Calculations on novgorodovaite (Ca$_2$(C$_2$O$_4$)Cl$_2$·2H$_2$O) with r²SCAN yield an absolute value of the nuclear quadrupole coupling constant of hydrogen of 0.245 MHz, a highest nuclear quadrupole resonance frequency of hydrogen of 0.190 MHz, a zz component of the C electric-field-gradient tensor in its principal axis system of 3.80 ×10²¹ V/m², a (V$_{xx}$ − V$_{yy}$)/V$_{zz}$ at the C site of 0.31, a zz component of the Cl electric-field-gradient tensor in its principal axis system of 1.98 ×10²¹ V/m² and a (V$_{xx}$ − V$_{yy}$)/V$_{zz}$ at the Cl site of 0.88.
Calculations on Mg6Rh2Au in P-3m1 with r²SCAN yield an average volume per atom of 17.1 Å³/atom.
Calculations on Al4 S7 Sn1 in Pmn2$_1$, orthorhombic with r²SCAN yield an electron effective mass of 1.20 m_0.
Calculations on Ca1 Ga6 Ir1 in P4/mmm, tetragonal with r²SCAN yield an imaginary part of the interband dielectric function at 0.5 eV of 67, an imaginary part of the interband dielectric function at 0.75 eV of 52, an imaginary part of the interband dielectric function at 1 eV of 35, an imaginary part of the interband dielectric function at 1.25 eV of 27, an imaginary part of the interband dielectric function at 1.5 eV of 22 and an imaginary part of the interband dielectric function at 2 eV of 16.